Task: estimate the rev-vdW-DF2//r²SCAN+rVV10 result for CN-adsorbed α-cristobalite SiO2 (101) surface, 4.9 single silanol groups/nm² (coverage 0.61 per nm², intact) (remark: the same calculation in r2SCAN+rVV10 missed its lab check; at best metastable, as a reacted form is lower in r2SCAN+rVV10).
Answer: adsorbate binding energy E_b (more negative = stronger binding) -0.61 eV

Q: What does rev-vdW-DF2//r²SCAN+rVV10 give for HfCp(NMe2)3 adsorbed on fluorinated monoclinic HfO2(-111), with 18.3 F per nm² (coverage 0.76 per nm², intact) (remark: not checked against measurements; the surface is metastable, as it has a lower form; a bond of the surface opens)?
A: The adsorbate binding energy E_b (more negative = stronger binding) is -1.72 eV.

Task: estimate the HSE06-D3//r²SCAN+rVV10 result for thiophene adsorbed on amorphous Si3N4 with 4.3 NH2 and 4.3 NH per nm² (coverage 0.86 per nm², intact) (remark: not checked against measurements; one small patch, and a learned potential made the glass; the surface is metastable, as it has a lower form).
Answer: adsorbate binding energy E_b (more negative = stronger binding) -0.67 eV

Task: estimate the ωB97M-V//r²SCAN+rVV10 result for trisilylamine adsorbed on bare β-Ga2O3(010) (coverage 0.73 per nm², intact) (remark: not checked against measurements; the surface is metastable, as it has a lower form; at best metastable, as a reacted form is lower in r2SCAN+rVV10).
Answer: adsorbate binding energy E_b (more negative = stronger binding) -2.00 eV

Q: What does r²SCAN+rVV10 in VASP give for hydroxylated α-Al2O3(0001) (15.3 bridging OH per nm²) with adsorbed COF2 (coverage 0.73 per nm², intact) (remark: not checked against measurements)?
A: The adsorbate binding energy E_b (more negative = stronger binding) is -0.58 eV.

Q: What does RPA@PBEsol//r²SCAN+rVV10 give for HCl adsorbed at the hydroxylated (001) surface of anatase TiO2, with a terminal OH density of 4.7 nm⁻² (coverage 0.78 per nm², intact) (remark: not checked against measurements; the real surface's reconstruction is left out)?
A: The adsorbate binding energy E_b (more negative = stronger binding) is -0.30 eV.

Task: estimate the rev-vdW-DF2 result for MoOF4 on the (110) surface of molybdenum precovered with 10.7 hydrogen atoms per nm² (1.12 nm² cell) (remark: this method missed its lab check on clean surfaces).
Answer: adsorption energy ΔE_ads (exothermic negative) -2.96 eV

Task: estimate the HSE06-D3//r²SCAN+rVV10 result for HBr adsorbed on Si(100)-(2×1), with one Cl on each dimer atom (coverage 0.85 per nm², intact) (remark: not checked against measurements).
Answer: adsorbate binding energy E_b (more negative = stronger binding) -0.19 eV